Simulation summary

Formula & Case & Functional & Remark & Result \\
\hline
Ge(111) with a single hydrogen atom chemisorbed on each first-layer germanium atom & etch step (*Ge)3GeH + N2O(g) → (*Ge)2GeH-O-*Ge + N2(g) (N2O inserting O into the Ge-Ge back bond), 1.25 nm² cell & RPBE//r²SCAN+rVV10 & r2SCAN+rVV10 missed its lab check on barriers; a lower path may exist & forward barrier from the adsorbed state 2.25 eV; E(TS) − E(separated reactants) 2.32 eV; reverse barrier from the adsorbed products 3.90 eV; max(E$_{later}$ − E$_{earlier}$) over all pairs of states on the reaction pathway, desorption included 2.32 eV \\
amorphous Si$_{2}$N$_{2}$O with surface concentrations [NH$_{2}$] = 1.7 nm⁻², [OH] = 3.4 nm⁻² and [NH] = 3.4 nm⁻² & etch step (*N)(*O)2SiF + H2O(g) → (*N)(*O)SiF(OH) + *OH (H2O breaking the Si-O back bond), at the Si that starts bonded to F at 1.59, O at 1.62, O at 1.62 and N at 1.70 Å, whose 1.62 Å bond breaks, 1.18 nm² cell & RPBE//r²SCAN+rVV10 & r2SCAN+rVV10 missed its lab check on barriers; its edge-sharing tetrahedra may be unusually reactive; one patch of a glass that a learned potential made; one site of one small amorphous model; the surface is metastable, as it has a lower form & forward barrier from the adsorbed state 1.67 eV; E(TS) − E(separated reactants) 1.23 eV; E$_{a}$,rev 0.93 eV \\
α-cristobalite SiO2(101) with 4.9 single silanols per nm² & reaction O-SiI3* + H2O → O-SiI2(OH)* + HI (co-reactant's ligand exchange; following O-H* + SiI4 → O-SiI3* + HI; the grafted Si is bonded to one O of the surface), 1.63 nm² cell & HSE06-D3(BJ)//r²SCAN+rVV10 with a ωB97M-V cluster correction & r2SCAN+rVV10 missed its lab check on barriers & forward barrier from the adsorbed state 0.93 eV; ΔE‡ relative to separated reactants 0.21 eV; reverse barrier from the adsorbed products 1.14 eV \\
amorphous Si$_{36}$O$_{75}$H$_{6}$ cell representing SiO$_{2}$ with one OH per six silicon atoms & reaction Si-O + H2S → Si-SH + H-O of one molecule with one Si-O bond, at the bond with the lowest transition state found & r²SCAN+rVV10 & barely checked against measurements; the glass is a bond-switching model; probably about 0.2 eV too low, to judge by coupled cluster on molecules & E$_{a}$ (from the molecule's lowest state next to the bond) 1.38 eV \\
Si$_{0.5}$Ge$_{0.5}$ (100) with each dimer carrying OH on its Si atom and H on its Ge atom, alternating from one side of the row to the other & reaction O-H* + ZnEt2 → O-ZnEt* + C2H6 (first ligand exchange), 1.22 nm² cell & HSE06-D3(BJ)//r²SCAN+rVV10 & r2SCAN+rVV10 missed its lab check on barriers; one random arrangement of the alloy & E$_{a}$ (relative to the adsorbed state) 0.84 eV; apparent activation energy (TS relative to the separated reactants) -0.01 eV; reverse barrier from the adsorbed products 1.71 eV; max(E$_{j}$ − E$_{i}$) over all states i and later states j of the reaction path, including the desorbed state 0.84 eV \\
Pt(111) surface, no adsorbates or surface termination groups & reaction F* + BF2* → BF3 (ligand's removal by a reducing agent's fragment; following BF3 → BF2* + F*; the grafted B is bonded to one Pt of the surface), 1.07 nm² cell & RPBE//r²SCAN+rVV10 & not checked against measurements; its electronic state is in doubt; the saddle may be that of another motion & forward activation energy 0.27 eV; reverse barrier from the adsorbed products 1.71 eV; max(E$_{j}$ − E$_{i}$) over all states i and later states j of the reaction path, including the desorbed state 0.27 eV \\
amorphous TeO2 & reaction Te-O + H2O → Te-OH + H-O of one molecule with one Te-O bond, at one 2.13 Å bond picked as typical, with the attacked Te bonded to 4 O, and the leaving O to 2 Te at an angle of 132° to the bond & PBE0-D3(BJ) on r²SCAN+rVV10 geometries & barely checked against measurements; a learned potential made the glass; other bonds change too; probably about 0.2 eV too low, to judge by coupled cluster on molecules & E$_{a}$ (from the molecule's lowest state next to the bond) 1.36 eV \\
clean InAs(110) surface & etch step ClF3(g) → ClF2 (on 1 As and 1 In) + F (on 1 In) (ClF3 breaking its Cl-F bond), 1.57 nm² cell & r²SCAN+rVV10 & not checked against measurements; no saddle was found & activation barrier with respect to the path's initial configuration 0.00 eV \\
β-Si$_{3}$N$_{4}$(0001) slab with 6.0 NH$_{2}$ and 6.0 NH surface sites per nm² & reaction N-H* + BEt3 → N-BEt2* + C2H6 (first ligand exchange), 1.50 nm² cell & HSE06-D3(BJ)//r²SCAN+rVV10 with a ωB97M-V cluster correction & r2SCAN+rVV10 missed its lab check on barriers & forward barrier from the adsorbed state 1.72 eV; ΔE‡ relative to separated reactants 0.70 eV; reverse barrier from the adsorbed products 2.48 eV; overall barrier E$_{b}$ (biggest climb from any state to a downstream state, up to and including desorption) 1.72 eV \\
clean GaAs(110) & reaction AsH3(g) → AsH2* + H* (dissociative adsorption; AsH2 goes to the Ga atom and H to the Sb atom) at two bonded surface atoms (bare Ga and bare Sb), 1.35 nm² cell & ωB97M-V//r²SCAN+rVV10 & r2SCAN+rVV10 missed its lab check on barriers & E$_{a}$ (relative to the adsorbed state) 1.44 eV; apparent activation energy (TS relative to the separated reactants) 0.76 eV; E$_{a}$,rev 0.83 eV \\
fluorinated ($\bar{1}$11)-oriented slab of monoclinic HfO$_{2}$ with 18.3 × 10¹⁴ fluorine atoms per cm² & ligand transfer F* + AlCl(CH3)2 → CH3* + AlFCl(CH3), which hands CH3 to a top Hf atom (originally bonded to 5 F and 3 O; already with 1 CH3 in place of as many F), 1.31 nm² cell & RPBE//r²SCAN+rVV10 & r2SCAN+rVV10 missed its lab check on barriers; a higher saddle may lie on the way; a lower path may exist; a surface atom is also pulled from its site; the barrier may be largely the molecule's release from another site; the starting surface has a lower form; the surface is metastable, as it has a lower form & activation energy E$_{a}$, referenced to the adsorbed state 0.46 eV; energy of the transition state relative to the isolated reactants 0.43 eV; reverse barrier from the adsorbed products 1.44 eV \\
clean c(4×4)β-reconstructed AlAs(001) surface & reaction GaCl3(g) → GaCl2* + Cl* (dissociative adsorption) at the two atoms of one dimer (bare As and bare As), the dimer is the middle one of its block, 1.28 nm² cell & RPBE//r²SCAN+rVV10 & r2SCAN+rVV10 missed its lab check on barriers & forward barrier from the adsorbed state 1.62 eV; ΔE‡ relative to separated reactants 1.56 eV; E$_{a}$,rev 1.17 eV \\